Computed values

Formula	Space group	System	Functional	Remark	Result
monoclinic HfO2	P21/c	interstitial Mo	HSE06	-	nearest-neighbour distance dNN of Mo (neighbour: O), charge +6 1.82 Å; nearest-neighbour distance dNN of Mo (neighbour: O), charge +5 1.87 Å; nearest-neighbour distance dNN of Mo (neighbour: O), charge +4 1.96 Å; nearest-neighbour distance dNN of Mo (neighbour: O), charge +3 2.03 Å; nearest-neighbour distance dNN of Mo (neighbour: O), charge +2 2.05 Å; nearest-neighbour distance dNN of Mo (neighbour: O), charge +1 2.09 Å
fluorinated rutile SnO2(110) surface with 4.7 terminal and 4.7 bridging F atoms per nm², in which 1.6 O atoms per nm² are then each replaced by 2 F	-	reaction O(surface) + 2 HF(g) → 2 F(surface) + H2O(g), 1.29 nm² surface cell	RPBE//r²SCAN+rVV10	not checked against measurements; a rebuilt layer, which a real surface needn't reach; sensitive to the slab's thickness	average reaction energy from zero to this coverage 0.11 eV; mean energy change of the reaction on going from 0.8 nm⁻² to this coverage 0.41 eV
ZnO (space group P63mc) doped with 1.2×10²¹ cm⁻³ Nb (2.78% of the Zn sublattice)	-	periodic array of neutral dopants, at the undoped r2SCAN lattice, site symmetry m, no spin-orbit coupling	r2SCAN	not checked against measurements; another form is close in energy, and other methods may prefer it; dopant states pin the Fermi level, so the carrier count is an estimate	Fermi level position above the conduction band edge of the undoped host in the rigid-band approximation (RBA) at the same electron count 1.376 eV; rigid-band density of states at the Fermi level of the undoped host at the same electron concentration 2.4e+21 per eV per cm³
bare TiN(100)	-	reaction [C6H6N]* + WCl5 → Cl* + [C6H6N]WCl4 at a full inhibitor layer of aniline (bound by aniline → C6H6N* + ½ H2; 4.5 per nm²), 1.78 nm² cell, gas at 10 Pa	transition-state theory on optB88-vdW//r²SCAN+rVV10	not checked against measurements; in the adsorbed product the ligand only bridges to the surface; the separated products may be too high; with estimated vibrations	Ea for desorption of the gaseous product (Arrhenius, 400 °C) 1.23 eV; log10 of the rate coefficient for desorption of the gaseous product in s⁻¹ at 400 °C 10.6
gas-phase DI channel e⁻ + SiF3Br → 2e⁻ + SiF3⁺ + Br	-	-	ωB97M-V//ωB97X-D3(BJ)	not checked against measurements	0 K thermochemical limit for the reaction 13.25 eV
InGaZnO4 (amorphous)	-	O atom (bonded to 1 Ga and 2 Zn; 3.41 Å from the defect) at an O vacancy (charge 0; the missing O was bonded to 3 In and 1 Zn; nearest metals Zn at 1.6 Å, In at 2.0 Å, In at 2.3 Å, In at 2.5 Å and Zn at 3.0 Å)	r2SCAN	such values missed their lab check; a learned potential made the glass	C_Q(¹⁷O) 3.58 MHz; EFG asymmetry parameter η 0.15
bare cubic TaN(100), distorted	-	Si atom (bonded to N of the surface) of reacted SiCl4 (split into Si (on N) and 4 × Cl (on Ta)), coverage 0.65 per nm²	r²SCAN ΔSCF on r²SCAN+rVV10 geometries	not checked against measurements; the thin slab distorts; the surface is metastable, as it has a lower form; the slab is probably too thin, so it may be 0.4 eV off; other products may be lower	shift in Si 2p3/2 core ionisation energy (binding energy plus adsorbate-free surface work function) relative to silicon attached to 4 Cl in SiCl4 gas -5.66 eV; Si 2p3/2 binding-energy shift excluding final-state relaxation, with the pre-adsorption surface work function added (reference: Si bonded to 4 Cl in gas-phase SiCl4) -3.38 eV; Si 2p3/2 binding-energy shift due to final-state effects, relative to silicon bonded to 4 chlorine atoms in gaseous SiCl4, after adding the work function of the surface without adsorbates -2.28 eV
bare Ru(0001)	-	C atom (in C6H7; bonded to 3 H and C) of reacted Pt(MeCp)Me3 (split into C2H6Pt (on Ru), C6H7 (on Ru) and CH3 (on Ru)), coverage 0.99 per nm²	PBEsol ΔSCF on r²SCAN+rVV10 geometries	its lab check passed, but had no case like this; other products may be lower	EB(C 1s) (EF = 0, calibrated to one experimental line) 284.36 eV